Simulation summary

Compound & Symmetry & Case & Functional & Mean outward shift of the defect site's first shell of neighbours [Å] & Largest shift of a host atom [Å] \\
\hline
Cd$_{5}$ZnS$_{3}$Se$_{3}$ & R3, No. 146 & neutral Cd vacancy (site 1 of 3), periodic cell with 24 atoms & r2SCAN & -0.190 & 0.346 \\